gaseous TiCl3(hmds) (name: (bis(trimethylsilyl)amido)trichlorotitanium) was studied in binary-encounter-Bethe (BEB) theory on Hartree-Fock orbitals with an ωB97M-V threshold (remark: not checked against measurements), where its electron-impact ionization rate coefficient (Maxwellian electrons, kT = 2 eV) equals 4.8e-16 m³/s, its electron-impact ionization rate coefficient (Maxwellian electrons, kT = 3 eV) equals 5e-15 m³/s, its electron-impact ionization rate coefficient (Maxwellian electrons, kT = 5 eV) equals 3.9e-14 m³/s and its electron-impact ionization rate coefficient (Maxwellian electrons, kT = 10 eV) equals 2.3e-13 m³/s.
Within rev-vdW-DF2, the band of the rock of CH3 bonded to N (the highest in wavenumber of 3 such; 3 modes per cell) at the reacting site after the step Zr-O-H* + Hf(NMe2)4 → Zr-O-Hf(NMe2)3* + HNMe2 (earlier: ZrCl4 binds at O-H and loses Cl as HCl, then H2O replaces the grafted group's Cl with OH, releasing HCl (three times)) on low-cristobalite SiO₂(101) (single-silanol coverage: 4.9 nm⁻²) (1.6 nm² per periodic cell) (remark: such values missed their lab check in r2SCAN+rVV10; the product may have lower forms) is found to have a harmonic wavenumber (intensity-weighted mean) of 1242 cm-1.
Within r2SCAN meta-GGA, the bound N–vacancy pair, with the vacancy on the Al site, in NbAl₃ (space group I4/mmm, #139) (lowest-energy Al site, N coordinated by 3 Al and 2 Nb) (remark: not checked against measurements) is found to have a binding energy of interstitial N to the vacancy (positive if they attract, without zero-point energy) of 1.37 eV and a binding energy of interstitial N to the vacancy (positive if they attract, with zero-point energy) of 1.36 eV.
Within optB88-vdW//rev-vdW-DF2, Hf(cyclo[CCHCHCHCH])Cl adsorbed on Hf/N-terminated HfN(100) (remark: the same calculation in rev-vdW-DF2 missed its lab check) is found to have a formation energy (against Hf(s), CH4(g), HCl(g) and H2(g)) of 1.81 eV.
Within r²SCAN molecular dynamics, one impact of a neutral 25 eV Ne atom on Si(100)-(2×1):Cl with one Cl per dimer Si atom (incidence normal to the surface, impact site 0.1 Å from the uppermost Si atom, passing 0.75 Å from Cl sitting 1.9 Å above the top and 0.10 Å from Si sitting at the top, target at 0 K, depths relative to the host's topmost atom, positive down) (remark: one trajectory, not a mean) is found to have a distance from the projectile to its nearest atom (at 0.8 fs) of 3.21 Å, a distance from the projectile to its nearest atom (at 5 fs) of 2.59 Å, a distance from the projectile to its nearest atom (at 9.3 fs) of 1.98 Å, a distance from the projectile to its nearest atom (at 13.9 fs) of 1.48 Å, a distance from the projectile to its nearest atom (at 16.3 fs) of 1.40 Å and a distance from the projectile to its nearest atom (at 20.5 fs) of 1.65 Å.
Within r²SCAN+rVV10, a freestanding polar orthorhombic (Pmn2_1) HfO₂ (100) slab with 8 cation layers (3 adsorbed H₂O per face per 39 Å² surface unit cell, indices based on a 3.4 × 5.1 × 3.8 Å unit cell) (remark: not checked against measurements) is found to have a mean bond length of O bound to 3 cations (at the surface) of 2.10 Å, a mean Bader charge of O bound to 3 cations (at the surface) of -1.31 e, a mean bond length of OH bound to 1 cation (at the surface) of 2.05 Å, a mean Bader charge of OH bound to 1 cation (at the surface) of -0.69 e, a mean bond length of OH bound to 2 cations (at the surface) of 2.20 Å and a mean Bader charge of OH bound to 2 cations (at the surface) of -0.69 e.
single-atom Sn on monolayer h-BN was studied in transition-state theory on rev-vdW-DF2 with r²SCAN+rVV10's prefactor (remark: the same calculation in r2SCAN+rVV10 missed its lab check on barriers), where its rate per path of hopping in the easiest direction (25 °C) equals 1.5e+09 s⁻¹, its rate per path of hopping in the easiest direction (100 °C) equals 6.7e+09 s⁻¹, its rate per path of hopping in the easiest direction (250 °C) equals 3.8e+10 s⁻¹ and its rate per path of hopping in the easiest direction (400 °C) equals 9.9e+10 s⁻¹.
Within LAK on r²SCAN geometries, an O atom (bonded to 2 Ga and 1 Zn; 3.08 Å from the defect) at an O vacancy (charge +2; the missing O was bonded to 4 Zn; nearest metals Zn at 2.4 Å, Zn at 2.8 Å, Zn at 3.0 Å, Zn at 3.1 Å and Ga at 3.6 Å) in amorphous In-Ga-Zn oxide (In:Ga:Zn = 1:3:6) (remark: such values missed their lab check; a learned potential made the glass; includes a lasting rearrangement of the glass) is found to have a quadrupole coupling C_Q of ¹⁷O of 5.12 MHz.
The reaction OH* + MeOH → OMe* + H2O (surface group's replacement) on hydroxylated wurtzite ZnO(0001), with 5.6 bridging OH per nm² (1.08 nm² cell) was studied in HSE06-D3(BJ)//r²SCAN+rVV10 (remark: not checked against measurements; the polar slab has an unscreened field), where its adsorption energy before reaction (negative if bound) equals -0.97 eV and its reaction energy (from the separated reactants to the separated products, at the best site found) equals -0.11 eV.
Within r²SCAN with HSE06 band edges, a P_O center in bixbyite Sc₂O₃ (remark: a further charge may be stable; this method missed its lab check) is found to have a highest stable charge of 7 e.
Within r2SCAN meta-GGA, a Zn atom (bonded to 4 O; 2.59 Å from the defect) at interstitial H (charge -1; as H on metal; nearest metals Ga at 1.8 Å, In at 2.1 Å, Ga at 2.5 Å, Zn at 2.6 Å and Ga at 2.6 Å) in amorphous mixed oxide of indium, gallium and zinc in the atomic proportions 1:3:2 (remark: such values missed their lab check; a learned potential made the glass; usually not the lowest form at this charge) is found to have a quadrupole coupling C_Q of ⁶⁷Zn of 14.6 MHz and a field-gradient asymmetry η of 0.19.
Within HSE06 hybrid DFT, a C_O center in bixbyite In₂O₃ (space group Ia3̄, #206) (charge +3, spin 1/2, about C1 symmetry, nucleus: In with 5 O at 2.09 to 2.14 Å, 3.64 Å from the atom with the most spin) (remark: this charge is never the stable one; the isotropic part lacks core polarization) is found to have an isotropic ¹¹⁵In hyperfine coupling a of 69.8 MHz and an axial ¹¹⁵In hyperfine coupling b (A∥ = a + 2b) of 0.95 MHz.
Within DFT (PBEsol), polar orthorhombic HfO₂ (space group Pca2_1) with 3.12% of the cations replaced by Ba and 6.25% by Ta (stress-free cell, one SQS of composition Hf₂₉Ta₂BaO₆₄, uniform +P to -P reversal, polar ↔ spacer layers) (remark: not checked against measurements) is found to have a switching barrier of 69.4 meV per formula unit, an energy of the reversed state relative to the start, with the dopants left in place of -0.1 meV per formula unit and a spontaneous polarization (half the charge switched along c) of 53.9 μC/cm².
tetragonal WSi₂(110) ∥ 3C-SiC(111) (Si-terminated) coincidence interface with Ti on an Si site (solute at the most compressed of the Si sites, 0.71 nm² of interface per solute, matching 4:9 surface unit cells, rotated 0.2°, SiC at -1.7% and -2.5% strain) was studied in r2SCAN meta-GGA (remark: not checked against measurements; an idealized interface, with no sites tried inside the SiC), where its segregation energy from a substitutional site in bulk WSi2 (negative if bound) equals 0.16 eV.
Within transition-state theory on r²SCAN+rVV10, the reaction Ca-O + NH3 → Ca-NH2 + H-O of one molecule with one Ca-O bond in amorphous-phase CaMgSi₂O₆ (scissile Ca–O bond of 2.31 Å, picked for low TS and product energy, attacked Ca bound to 6 O, leaving O bound to 1 Si and 2 Ca at angles of 108° and 132° to the bond) (remark: not checked against measurements; a learned potential made the glass; other bonds change too; the search is unsure in glasses with a metal; includes the molecule's move from another atom, where it may react more easily; the attacked bond doesn't fully break; no tunnelling or back reaction) is found to have a log10 of the rate constant in s⁻¹ (once the molecule is beside the bond, 400 °C) of 5.7 and a log10 of the rate constant in s⁻¹ (once the molecule is beside the bond, 900 °C) of 9.0.
Within r²SCAN+rVV10 on rescaled r²SCAN geometries, P trapped at a vacancy of Ti in Ti2AlC (space group P63/mmc) (P next to 5 Ti and 7 Al, one Al atom moved from its own site to a site of Ti) (remark: not checked against measurements; the lone vacancy reconstructs, with one Al atom moved from its own site to a site of Ti) is found to have a binding energy of interstitial P to the vacancy (positive if they attract, without zero-point energy) of 2.92 eV and a binding energy of interstitial P to the vacancy (positive if they attract, with zero-point energy from r2SCAN) of 2.95 eV.
the gas-phase protonolysis Ti(N(CH₃)₂)4 + H₂O₂ → Ti(N(CH₃)₂)3(OOH) + HN(CH₃)₂ was studied in ωB97M-V//ωB97X-D3(BJ) (remark: this method missed its lab check on transition metals' reaction enthalpies), where its reaction enthalpy at 298 K equals -70.8 kJ/mol, its Gibbs energy of reaction at 100 °C and 1 bar equals -72.9 kJ/mol, its Gibbs energy of reaction at 200 °C and 1 bar equals -74.0 kJ/mol, its Gibbs energy of reaction at 300 °C and 1 bar equals -75.1 kJ/mol and its Gibbs energy of reaction at 400 °C and 1 bar equals -76.3 kJ/mol.
Cᵢ migration in VSi₂ (space group P6₂22, #180) (in the (001) plane, along the fastest axis) was studied in r²SCAN+rVV10 + harmonic transition-state theory on rescaled r²SCAN geometries and vibrations (remark: not checked against measurements; reaching this path from the most stable site may cost more), where its log10 of the diffusivity in m²/s (100 °C) equals -22.7, its log10 of the diffusivity in m²/s (400 °C) equals -15.5, its log10 of the diffusivity in m²/s (800 °C) equals -12.1, its activation energy of diffusion (Arrhenius slope at 400 °C) equals 1.21 eV and its log10 of the diffusion prefactor D0 in m²/s (400 °C) equals -6.5.
BaTiO₃ (perovskite, 8 f.u. cell, 2 La in place of Ba, 2 Ga in place of Ti) (single SQS, zero stress, space group Cm) was studied in HSE06 on r²SCAN+rVV10 geometries (remark: not checked against measurements), where its calculated band gap equals 3.61 eV.
Within optB88-vdW on rev-vdW-DF2 geometries, an ordered monolayer of the thiol C18H38S (R-SH → RS* + ½ H2, R = octadecyl) on pristine (0001) facet of Ti (3.85 molecules/nm², 2 per cell) (remark: not checked against measurements; r2SCAN+rVV10's magnetism here may be an artefact; noisy by about 0.05 eV) is found to have a work function of the uncoated surface of 4.58 eV.
La on Zr's site next to Y on Hf's site in HfZrO4 (space group Pc) (polar orthorhombic phase, Hf and Zr in alternate (001) planes, charge -1, spin 1/2, about C1 symmetry, nucleus: Zr with 7 O at 2.03 to 2.31 Å, 2.13 Å from the atom with the most spin) was studied in DD-PBE0 on HSE06 geometries (remark: this charge is never the stable one; the isotropic part lacks core polarization), where its axial ⁹¹Zr hyperfine coupling b (A∥ = a + 2b) equals -1.00 MHz.
The Mg_Si-V_C associate in 4H-SiC (4H polytype, charge 0, Cs symmetry, local vibrational mode: the 3rd highest of 3, mostly of atoms other than the defect's Mg, in a phonon gap) was studied in r2SCAN meta-GGA, where its share of the mode's kinetic energy (on a nearby C) equals 0.39, its share of the mode's kinetic energy (on a C 2.08 Å from the defect's Mg, the higher in share of 2 such) equals 0.15, its share of the mode's kinetic energy (on a C 2.08 Å from the defect's Mg, the lower in share of 2 such) equals 0.14, its share of the mode's kinetic energy (on a nearby Si) equals 0.06 and its share of the mode's kinetic energy (on the defect's Mg) equals 0.03.
An O atom (bonded to 3 Ga; 3.04 Å from the defect) at interstitial H (charge -1; as H on metal; nearest metals Ga at 1.6 Å, Ga at 2.6 Å, Ga at 2.7 Å, Ga at 2.8 Å and Zn at 2.9 Å) in amorphous oxide of Ga and Zn in the atomic ratio 5:1 was studied in LAK on r²SCAN geometries (remark: such values missed their lab check; a learned potential made the glass; usually not the lowest form at this charge), where its quadrupole coupling C_Q of ¹⁷O equals 5.74 MHz.
Within RPBE, hafnium at the coincidence-lattice interface between Mo(110) and bcc Ta(110) (areal solute density 1/0.63 nm⁻², commensurate 9:8 surface cells, θ = 19.5°, ε(Ta) = 1.1%, 1.1%) (remark: the same calculation in r2SCAN missed its lab check; an idealized interface, with no sites tried inside the Ta; an atom of the conductor has entered the other material) is found to have a Rice-Wang change in the work of separation per solute atom (negative if embrittling) (solute on the Ta fracture surface) of 0.87 eV.